1. SnCdTe2 (space group R-3m), (11-20) surface, 4.3 Å film: DFT (LDA) average distance from each atom to its closest neighbor 2.788 Å, film thickness t from the outermost nuclear positions 2.441 Å, closest atom–atom distance 2.759 Å
2. (100) Pb₂Si₃C₅ surface (space group C2), 7.5 Å thick film: HSE06@PBE VBM depth below vacuum 3.92 eV
3. Al-Ni compound Al₃Ni (space group Pm-3m): DFT-PBE volume per atom 14.2 Å^3/atom
4. hafnium zirconium nitride (Hf₅ZrN₆) (space group C2/m), (100) facet, 4.8 Å thick film: DFT-r2SCAN (remark: doubtful: it includes the strain energy of another functional's geometry) surface energy γ 3.13 J/m^2